First-principles data

We ran r2SCAN meta-GGA on the (001) surface plane of FeSnRuO₆ [P4₂nm, #102] (SnO₂-terminated, with RuO₂ beneath) and found that its work function Φ is 5.1 eV.
When the (010) surface plane of CoAlSi [P2₁/m, #11] (CoAlSi-terminated, with CoAlSi beneath) is calculated with r2SCAN meta-GGA, the work function Φ is 4.8 eV.